First-principles data

Q: What does PET-MAD-S 1.6 (machine-learned potential) give for the (10-10) surface of wurtzite InN in P63mc (6.2 Å film)?
A: The E_surf is 1.31 J m-2.